Fe₂Al (P-3m1) by DFT (r2SCAN) -> largest local moment 2.71 μB, μ_0M_s 1.51 T, magnitude of the spin polarisation of the Fermi-level density of states 61 %, ferromagnetic stabilization energy relative to the lowest competing magnetic order 39 meV per magnetic atom